ordered Mg0.125Zn0.875Se [F-43m], point defect Ir_Zn, ordered alloy, Wyckoff position 4b, coordinated by 4 Se at an average distance of 2.47 Å | r²SCAN | distance between Ir and its nearest neighbor Se in the +2 charge state: 2.40 Å | distance of the Ir atom from the lattice site, charge +2: 0.02 Å | distance between Ir and its nearest neighbor Se in the +1 charge state: 2.42 Å | distance of the Ir atom from the lattice site, charge +1: 0.05 Å | distance between Ir and its nearest neighbor Se in the 0 charge state: 2.51 Å | distance of the Ir atom from the lattice site, charge 0: 0.01 Å